Computed values

1. ordered PbZr0.5Hf0.5O3 in R3m, No. 160, +0.8% uniaxial strain along [0001]: PBE mean atomic volume 15 Å³ per atom
2. zinc blende mercury(II) telluride: r2SCAN B0 40 GPa; vs experiment: bulk modulus 42.3 GPa (zincblende)
3. Ga2MoNiV in Cmce, No. 64: PBE cell length a 5.382 Å, unit cell dimension b 20.82 Å, c-axis lattice parameter 5.171 Å
4. CuInPt2 in P4/mmm, No. 123: PW91 computed Eg 0.0 eV
5. A15 V3Ga in Pm-3n: LDA (VWN) DOS near EF (about ±0.2 eV) 1.889 states/eV per atom, maximum local spin moment 0.000 μB
6. Ga4NSb3 in P-4m2, No. 115: PBEsol computed Eg 0.0 eV
7. Al2C3Hf8N3 in P-3m1, No. 164: PBE DOS near EF (about ±0.4 eV) 0.336 states/eV per atom
8. HfO4V in Cmmm, No. 65, +3% biaxial strain in the (001) plane, other dimensions held: PBEsol (remark: doubtful) ΔE vs. the undeformed cell 26.50 meV atom⁻¹